Calculated properties

| compound | space group | system | theory | calculated gap between the highest occupied and lowest unoccupied levels [eV] |
|---|---|---|---|---|
| GeSSe | P3m1, trigonal | Sb replacing Se, 1 in 9 | PBE+D3(BJ) | 0.000 |